First-principles data

crystal; symmetry; system; theory; remark; result
H loss from cyclic CH(SiH2)CHCHCHCH* to cyclic CH(SiH)CHCHCHCH* and adsorbed H on Si-terminated Mo5Si3(110); -; -; RPBE//rev-vdW-DF2; -; intrinsic activation energy of the surface step, from the adsorbed reactant 0.49 eV
tantalum diboride (TaB2); P6/mmm, hexagonal; Cr diffusing by the vacancy mechanism, Ta-site substitutional–vacancy pair, vacancy also on the Ta site; r²SCAN; "not checked against measurements; the ideal crystal is unstable in this method"; solute–vacancy binding energy (positive = attractive) -0.01 eV
nickel (Ni); Fm-3m, cubic; step running along the [011] direction on the (100) facet, no reconstruction, monolayer-high, from the (5 -1 1) vicinal surface with 6.1 Å wide terraces; LDA on rescaled PBEsol geometries; the same calculation in r2SCAN+rVV10 missed its lab check; "formation energy per step-edge period 219 meV; step energy per unit length 90.4 meV/Å"
amorphous InGaZnO4 surface carrying 6.9 × 10¹⁴ OH/cm²; -; "band of the rock of CH3 bonded to C (mixed with the twist of CH2 bonded to C and Zn; the lower in wavenumber of 2 such; 2 modes per cell) at the reacting site after the step O-H* + ZnEt2 → O-ZnEt* + C2H6, lateral cell size 1.2 nm²"; GGA-PBEsol; "not checked against measurements; one small patch, and a learned potential made the glass; the product may have lower forms"; IR intensity per cell from the dynamic dipole normal to the surface 1.3 km/mol